Crystal  Space group  Case  measured  Theory  Remark  Result
Y2TiN2  Cm  -  -  r2SCAN meta-GGA  -  volume per atom 15.6 A^3/atom
Y2Zr4O11  Cm  -  -  HSE06 hybrid DFT  -  calculated electronic band gap 5.62 eV
tetragonal Ni3Pd4  I4/mmm, tetragonal  (105) facet  -  r2SCAN meta-GGA  -  surface energy γ 1.65 J/m2
monoclinic Mn2Al9  P21/c, monoclinic  -  -  r2SCAN meta-GGA  -  volume per atom 15.4 A^3/atom
orthorhombic CoGe7  Pmn21, orthorhombic  -  -  r2SCAN meta-GGA  -  volume per atom 20.8 A^3/atom
orthorhombic NiCoMoS4  Pmmn, orthorhombic  -  -  r2SCAN+rVV10  -  enthalpy of formation -0.67 eV atom⁻¹
HfTiO4  I41/a  -  HfTiO4 (orthorhombic, Pbcn): optical gap = 3.42 eV (film, annealed, indirect allowed transition, XPS Hf:Ti 0.38:0.62, optical absorption)  r2SCAN meta-GGA  -  calculated electronic band gap 3.70 eV
MnBe3  P4/mmm  -  -  r2SCAN meta-GGA  -  B0 123 GPa
rhombohedral Li4Pm2TlAl  R-3m, rhombohedral  (0001) facet  -  r2SCAN meta-GGA  -  surface energy γ 1.00 J/m2
monoclinic Li5Fe3O8  C2/m, monoclinic  -  -  r2SCAN+U  -  largest atom-resolved magnetic moment 3.94 μB; spontaneous magnetization 0.00 T; FM stabilisation energy against the most favourable competing order -15 meV per magnetic atom
monoclinic V5Ru2Pt3  P2/m, monoclinic  -  -  r2SCAN meta-GGA  -  mass density 12.38 g/cc; energy relative to the most stable decomposition products 35 meV atom⁻¹; E_coh 5.80 eV atom⁻¹; DOS(EF) 0.51 per eV per atom
hexagonal U2Re3Si  P63/mmc, hexagonal  -  -  r2SCAN meta-GGA  -  enthalpy of formation -0.23 eV atom⁻¹
orthorhombic Sc2InN3  Amm2, orthorhombic  -  -  r2SCAN meta-GGA  -  calculated electronic band gap 0.00 eV
triclinic PdZrO3  P-1, triclinic  -  -  PET-MAD, harmonic, on a structure that the potential relaxed and DFT didn't  -  minimum optical mode frequency at Γ from a machine-learning force field (MLFF, imaginary modes negative) 17 1/cm; ML-potential frequency of the top Gamma-point phonon excluding the LO shift 740 1/cm; lowest phonon frequency at cell-doubling wavevectors from a machine-learning potential (negative if imaginary) 8 1/cm; imaginary soft-mode frequency from an ML potential (most negative value, 0 if none) 0 1/cm; maximum phonon frequency (machine-learning potential) 740 1/cm; average vibrational frequency calculated with a machine-learned force field 361 1/cm
triclinic GaCrGeS5  P-1, triclinic  -  -  r2SCAN+rVV10  the magnetic order is undecided  largest atom-resolved magnetic moment 2.79 μB; spontaneous magnetization 0.20 T; FM stabilisation energy against the most favourable competing order 0.0 meV per magnetic atom
monoclinic Co2NbTe6  C2/m, monoclinic  -  -  r2SCAN meta-GGA  -  volume per atom 26.2 A^3/atom